formula & space group & system & theory & remark & result \\
\hline
ferroelectric lithium niobate & R3c, No. 161 & interstitial boron, using elemental reference phases for the atomic chemical potentials & rev-vdW-DF2 with HSE06 band edges & a lower state may be missing; not checked against measurements & E_form (EF at midgap) -3.30 eV; lowest-formation-energy charge state at midgap 3 e \\
gaseous SbS2 & - & name: antimony disulfide & ωB97M-V without VV10//ωB97X-D3(BJ) & - & permanent electric dipole moment 1.76 D \\